Computed values

When AgScP2Se6 (space group P-31c) is calculated with r2SCAN+rVV10, the elastic shear modulus is 16 GPa and the Young's modulus (Y) is 40 GPa.
We ran r²SCAN on Cr3Tc2C4 (space group R3m) (spin-orbit: if heavy) and found that its 300 K resistivity of 8-nm-wide square nanowires from r2SCAN, corrected for spin-orbit interaction where applicable is 32.6 μΩ-cm.
We ran PBEsol, with HSE06's band energies on Cu2InGaO4 (space group P-3m1) and found that its weighted electron mobility μ(m*_DOS/m_e)^(3/2) is 56 cm² V⁻¹ s⁻¹ and its electron mobility along the c axis of a tetragonal, trigonal or hexagonal crystal is 200 cm² V⁻¹ s⁻¹.
When a (101)-oriented Mn4Co4GeSi3 surface (space group Pm) is calculated with r²SCAN, the E_surf is 1.81 J/m2.
We ran HSE06 on Mg2SnTa2O9 (space group R-3c) (temperature: 300) and found that its phonon thermal conductivity along c at 300 K from Boltzmann transport calculations with the HSE06 hybrid functional is 6.10 W/(m K).
In experiments on SrTeO3 (phase not stated), the density is 4.82 g/cm³. When SrTeO3 (space group Pbcn) is calculated with HSE06, the calculated min. direct gap is 4.60 eV, the density is 4.45 g/cm^3 and the decomposition energy (negative if stable) is 14 meV atom⁻¹.
We ran an optimally tuned hybrid (PBE-based) on Sr2YBiO6 (space group P21/c) and found that its tuned amount of Fock exchange in the short range is 23.1 % and its Wannier spread Ω of the orbital used for tuning is 1.16 Å².
We ran time-dependent LDA on CaF2-type CoSi2 and found that its main peak position of the TDDFT energy-loss function is 21.0 eV.
We ran r²SCAN on CdSc8Hf3Zr4N16 (space group R3m) and found that its bulk elastic modulus is 230 GPa.
We ran r2SCAN+rVV10 on a (102)-oriented anti-ThCr2Si2-type La2BiO2 surface and found that its E_surf is 0.89 J/m2.
We ran r²SCAN on the (110) surface of Li4Cu2NbVS8 (space group P-4m2) and found that its E_surf is 0.26 J/m2.
When HfNbBi2 (space group P21/m) is calculated with phonons alone in r2SCAN, at 300 K, the electron λ_mfp (300 K, r2SCAN) is 16.4 nm.